Computed values

| formula | symmetry | method | result | experiment |
|---|---|---|---|---|
| CoCu3Al4 | P4/mmm | r²SCAN | mass density 5.95 g/cm³; energy above the convex hull of competing phases 20 meV atom⁻¹; cohesion energy 4.15 eV/atom; density of states at the Fermi level 0.16 per eV per atom | - |
| rhombohedral NaNbO3 | R3c | r²SCAN | mass density 4.55 g/cm³; energy above the convex hull of competing phases -51 meV atom⁻¹; cohesion energy 5.95 eV/atom | NaNbO3 (lueshite, Pbcm): density = 4.575 g/cm³ (X-ray density) |